Computed values

orthorhombic ZrO2 (zirconia) in Pca21, orthorhombic, yttrium replacing zirconium by r²SCAN, against HSE06's band edges -> acceptor transition level relative to the valence band maximum 0.73 eV, trap depth of the deepest defect level, relative to the nearest band edge 0.73 eV
B20 RhSi in P213 by r²SCAN -> average vacancy-set energy 1.16 eV